crystal, functional, remark, migration barrier of the interstitial O [eV]
oxygen diffusion in the Rh lattice, RPBE+D4, the same calculation in r2SCAN missed its lab check, 1.44
O diffusion in bulk hcp Ru, RPBE, the same calculation in r2SCAN missed its lab check, 0.99
oxygen diffusion in the Mo lattice, r²SCAN, "this method missed its lab check; the saddle lies below the minimum in this method, so it's no true barrier", -0.02